{"compound": "4H-SiC", "space_group": "P63mc", "system": "Rh on Si's site, 4H polytype, charge 0, spin 1/2, on the hexagonal site of Si, about Cs symmetry, nucleus: C with 4 Si at 1.88 to 1.89 Å, 4.77 Å from the atom with the most spin, mean of 2 alike", "method": "r2SCAN on HSE06 geometries", "remark": "in a test radical the isotropic part was over 25% off the all-electron value", "isotropic ¹³C hyperfine coupling constant [MHz]": 13.0, "axial component b of the carbon-13 hyperfine tensor (A∥ = a + 2b) [MHz]": 1.48}